First-principles data

Formula; Symmetry; Case; Functional; Remark; Surface energy [J/m^2]
(010) triclinic Tl₂PdAs₄Se₆S₂ surface; P1̄, triclinic; -; r²SCAN+rVV10; perhaps lowered by a distortion; 0.33
(101̄1) rhombohedral Sc₂WB₆ surface; R3̄m, rhombohedral; -; r²SCAN; -; 3.08
Sc4TiO8; Amm2; (011) surface; r²SCAN; -; 0.90
(001) orthorhombic RbBa₃O₂ surface; Pmmn, orthorhombic; -; r²SCAN; -; 0.11
(110) tetragonal Ta₃Os surface; P4/mmm, tetragonal; -; PBEsol; -; 2.98
(010) orthorhombic GeAs₂ surface; Pmc2₁, orthorhombic; -; r²SCAN; -; 0.04
(101̄1) trigonal BaCa₂P₂ surface; P3̄m1, trigonal; -; r²SCAN+rVV10; -; 0.61
(331) cubic VNiBe₂ surface; Fm3̄m, cubic; -; PBEsol; -; 2.63